Calculated properties

Y$_{6}$Sb$_{3}$Te$_{2}$Se in #12 by DFT (r2SCAN) => volume 29 Å³/atom
HfGe (hafnium germanide) in #194 by DFT-PBEsol => volume 19 Å³/atom